At the DFT-HSE06 level, Ti<sub>6</sub>IrSb (Pm-3) shows a K<sub>0</sub> of 156 GPa.
At the PET-OMat-S (machine-learned potential) level, CaLi<sub>2</sub>SiSTe<sub>3</sub> (Cm) shows a K<sub>0</sub> of 24 GPa.